First-principles data

TaTiSi<sub>2</sub> (P2/m, monoclinic) by PBEsol → lowest zone-center optical phonon frequency (negative if imaginary) -59.34 cm^-1